## monoclinic HfO2 [P21/c], Nb on Hf's site next to a vacancy of O, charge -1, spin 1, on the O site with 4 Hf at a mean 2.20 Å, about C1 symmetry, nucleus: O with 3 Hf at 2.14 to 2.17 Å and 1 Nb at 2.24 Å, 2.24 Å from the atom with the most spin
HSE results
principal ¹⁷O hyperfine value (smallest in size): 0.44 MHz
principal ¹⁷O hyperfine value (middle in size): -2.29 MHz
principal ¹⁷O hyperfine value (largest in size): 4.72 MHz
core-polarization part of the isotropic ¹⁷O hyperfine coupling: 1.01 MHz

## monoclinic ZrO₂ [P2₁/c], complex of La replacing Zr and F replacing O, charge +1, spin 1/2, on the O site with 3 Zr at a mean 2.09 Å, about C1 symmetry, nucleus: O with 2 Zr at 2.06 to 2.12 Å, 1 O at 2.10 Å and 1 La at 2.36 Å, with the most spin
HSE results
remark: a lower, rearranged state exists
principal ¹⁷O hyperfine value (smallest in size): 20.9 MHz
principal ¹⁷O hyperfine value (middle in size): 22.2 MHz
principal ¹⁷O hyperfine value (largest in size): -218 MHz
core-polarization part of the isotropic ¹⁷O hyperfine coupling: 68.9 MHz

## sapphire (Al₂O₃), complex of Zn replacing Al and F replacing O, charge -1, spin 1/2, about C1 symmetry, nucleus: O with 4 Al at 1.86 to 1.98 Å, 3.17 Å from the atom with the most spin
HSE results
remark: this charge is never the stable one
principal ¹⁷O hyperfine value (smallest in size): -93.6 MHz
principal ¹⁷O hyperfine value (middle in size): -93.8 MHz
principal ¹⁷O hyperfine value (largest in size): -111 MHz
core-polarization part of the isotropic ¹⁷O hyperfine coupling: 2.68 MHz